Calculated properties

## tetragonal CoMnBaP₂ [I4̄m2]
MACE-MPA-0 (machine-learned potential) results
shear modulus (Hill average): 46.51 GPa
Young's modulus (Hill average): 117.6 GPa
elastic constant C11: 167.9 GPa
elastic constant C12: 43.44 GPa
elastic constant C13: 61.85 GPa
elastic constant C33: 96.08 GPa

## monoclinic ReLa₂LiO₆ [P2₁/c]
HSEsol results
calculated widest gap near the Fermi level: 1.715 eV
calculated gap between filled and empty levels: 1.317 eV
largest spin moment on one atom: 1.058 μB

## tetragonal Ru₂LaGeP [I4mm]
DFT (PBEsol) results
density of states within about 0.2 eV of the Fermi level: 0.450 states/eV per atom
shear modulus (Hill average): 85.71 GPa
Young's modulus (Hill average): 213.4 GPa
elastic constant C11: 278.2 GPa
elastic constant C12: 118.0 GPa
elastic constant C13: 86.11 GPa

## (001) monoclinic SnSr₂S₃ surface [C2/c], 11.9 Å film
HISS results
remark: doubtful: it includes the strain energy of another functional's geometry
surface energy: 0.42 J/m2

## (001) triclinic Zn₂CuP₂O₈ surface [P1̄], 18.4 Å film
BEEF-vdW results
ionization energy: 7.48 eV

## RaNa2SiS4 [I-42m]
PET-MAD-S 1.6 (machine-learned potential) results
volume: 25.8 Å³/atom

## hexagonal Pd₅Pt [P6̄m2]
HSE06 hybrid DFT results
density of states within about 0.2 eV of the Fermi level: 1.542 states/eV per atom

## naquite (iron monosilicide), Zn replacing Si, 1 in 16
DFT (PBEsol) results
remark: doubtful
substitution energy: 2.01 eV

## rhombohedral Al₉CoRuMo [R3]
r2SCAN+rVV10 results
largest spin moment on one atom: 1.362 μB

## CrS2 [R3m], sheet, 2 layers
HSE06+D3 results
electron affinity: 4.81 eV

## NbWRuCo5 [Pmm2], neutral W-on-Ru antisite, 32-atom cell
r2SCAN meta-GGA results
density of states within about 0.4 eV of the Fermi level: 0.777 states/eV per atom

## orthorhombic MoCrAs₂ [Pmc2₁]
r2SCAN meta-GGA results
density of states within about 0.2 eV of the Fermi level: 0.703 states/eV per atom

## (100) tetragonal Ti₃CN₂ surface [P4/nmm], 9.0 Å film
MACE-MPA-0 (machine-learned potential) results
surface energy: 2.85 J/m2

## trigonal SiBiTe₃ [P3̄1m]
rVV10 results
remark: without LO-TO splitting
highest zone-center phonon frequency: 464 cm-1

## MgYCu [P-62m]
r2SCAN meta-GGA results
calculated band gap: 0.00 eV

## tetragonal Cu₂Ge [P4/nmm], neutral Ge self-interstitial, 24-atom cell, Cu-rich
WC results
remark: doubtful: it includes the strain energy of another functional's geometry
formation energy: 1.08 eV

## rhombohedral BiRhS₂ [R3̄m]
HISS results
density of states within about 0.4 eV of the Fermi level: 0.117 states/eV per atom
shear modulus (Hill average): 27.51 GPa
Young's modulus (Hill average): 75.71 GPa
elastic constant C11: 156.5 GPa
elastic constant C12: 76.00 GPa
elastic constant C13: 53.34 GPa

## Al₃Cu₄W, (110)-oriented film, about 8 Å thick, with Pt for the outermost Al
r2SCAN-L results
work function: 4.71 eV

## (010) monoclinic CdRb₂SbH surface [P2₁/m], 4.7 Å film
r2SCAN meta-GGA results
surface energy: 0.31 J/m2

## (101) tetragonal pentavanadium trisilicide surface, 10.4 Å film
DFT (PBEsol) results
density of states within about 0.2 eV of the Fermi level: 0.765 states/eV per atom

## Cu2ZnGeS2Se2 [Pmn21], I substituting for S (site 1 of 2), 12.5% I
WC results
calculated gap between filled and empty levels: 0.000 eV

## (112̄0) trigonal Pb₂SrTe₃ surface [P3̄m1], 11.5 Å film
HSE06 hybrid DFT results
ionization energy: 4.68 eV

## TiPd5Cu2 [I4/mmm], (100) surface, 9.8 Å film
EAM (force field) results
surface energy: 1.59 J/m2

## orthorhombic AgYMg₂ [Cmcm], neutral Mg vacancy, 32-atom cell, from the pure elements
DFT-LDA results
remark: doubtful: it includes the strain energy of another functional's geometry
formation energy: 1.79 eV